At the r2SCAN+rVV10 level, rhombohedral Cu3CaSe3 in R-3 shows a shear elastic modulus of 23 GPa and a Young's modulus E of 61 GPa.

According to r2SCAN+rVV10, NaBiTe2 in R-3m has a shear elastic modulus of 19 GPa and a Young's modulus E of 48 GPa.

At the r2SCAN+rVV10 level, HfP in P-6m2 shows a shear elastic modulus of 98 GPa and a Young's modulus E of 241 GPa.

According to DFT (r2SCAN), triclinic ZnTa8Zr7C16 in P-1 has a shear elastic modulus of 199 GPa and a Young's modulus E of 481 GPa.

According to DFT (r2SCAN), triclinic PbNb8Ta7C16 in P-1 has a shear elastic modulus of 195 GPa and a Young's modulus E of 478 GPa.

At the DFT (r2SCAN) level, orthorhombic NiFe3 in Cmmm shows a shear elastic modulus of 52 GPa and a Young's modulus E of 144 GPa.

According to r2SCAN+rVV10, Cu2BeSnSe4 in I-4 has a shear elastic modulus of 31 GPa and a Young's modulus E of 81 GPa.

According to DFT (r2SCAN), hexagonal In3Pt2Sc3 in P-62m has a shear elastic modulus of 47 GPa and a Young's modulus E of 121 GPa.

At the DFT (r2SCAN) level, hexagonal Sc5Sb3S in P63/mcm shows a shear elastic modulus of 53 GPa and a Young's modulus E of 133 GPa.

According to DFT (r2SCAN), triclinic NbZrHf14O32 in P1 has a shear elastic modulus of 101 GPa and a Young's modulus E of 261 GPa.

At the DFT (r2SCAN) level, hexagonal Hf3CaN4 in P63/mmc shows a shear elastic modulus of 153 GPa and a Young's modulus E of 373 GPa.

At the DFT (r2SCAN) level, hexagonal RuCo3Sc2 in P63/mmc shows a shear elastic modulus of 28 GPa and a Young's modulus E of 78 GPa.

At the DFT (r2SCAN) level, orthorhombic AlCd2AgO4 in Pmn21 shows a shear elastic modulus of 21 GPa and a Young's modulus E of 60 GPa.

According to r2SCAN+rVV10, MAX-phase InZr2N has a shear elastic modulus of 89 GPa and a Young's modulus E of 222 GPa.

At the DFT (r2SCAN) level, tetragonal Pd2Mn in I4/mmm shows a shear elastic modulus of 61 GPa and a Young's modulus E of 161 GPa.

At the DFT (r2SCAN) level, La3In5O12 in Ia-3d shows a shear elastic modulus of 53 GPa and a Young's modulus E of 141 GPa.

According to DFT (r2SCAN), RbAg2In3 in Cmcm has a shear elastic modulus of 18 GPa and a Young's modulus E of 46 GPa.

According to DFT (r2SCAN), Zr3C2Bi in P63/mmc has a shear elastic modulus of 83 GPa and a Young's modulus E of 210 GPa.

According to r2SCAN+rVV10, monoclinic CrCuP2S6 in P21/c has a shear elastic modulus of 23 GPa and a Young's modulus E of 57 GPa.

According to DFT (r2SCAN), orthorhombic Ti3AsN in Cmcm has a shear elastic modulus of 104 GPa and a Young's modulus E of 263 GPa.

At the DFT (PBEsol) level, orthorhombic Hf16Sc7PdN16 in Fmmm shows a shear elastic modulus of 94 GPa and a Young's modulus E of 240 GPa.

According to DFT (r2SCAN), rhombohedral InScO3 in R-3 has a shear elastic modulus of 77 GPa and a Young's modulus E of 204 GPa.

At the DFT (r2SCAN) level, tetragonal ZnCu2O4 in I41/amd shows a shear elastic modulus of 40 GPa and a Young's modulus E of 105 GPa.

At the r2SCAN+rVV10 level, rhombohedral BaTl2Se2 in R-3m shows a shear elastic modulus of 15 GPa and a Young's modulus E of 39 GPa.

At the r2SCAN+U level, tetragonal GaFe4Y3O12 in I-42d shows a shear elastic modulus of 79 GPa and a Young's modulus E of 205 GPa.

According to DFT (r2SCAN), Ca2Ir3Al9 in Cmcm has a shear elastic modulus of 72 GPa and a Young's modulus E of 180 GPa.

At the r2SCAN+U level, double perovskite TiNiLa2O6 shows a shear elastic modulus of 82 GPa and a Young's modulus E of 211 GPa.

According to r2SCAN+rVV10, tetragonal AgPtHf4 in P4/mmm has a shear elastic modulus of 61 GPa and a Young's modulus E of 160 GPa.

At the DFT (r2SCAN) level, cubic MoSI in F-43m shows a shear elastic modulus of 34 GPa and a Young's modulus E of 83 GPa.

At the DFT (r2SCAN) level, Li3Cu4 in R3 shows a shear elastic modulus of 30 GPa and a Young's modulus E of 79 GPa.

At the DFT (r2SCAN) level, tetragonal Zn9Cu2Y in I41/amd shows a shear elastic modulus of 64 GPa and a Young's modulus E of 160 GPa.

At the DFT (r2SCAN) level, stannite HgCu2GeS4 in I-42m shows a shear elastic modulus of 29 GPa and a Young's modulus E of 77 GPa.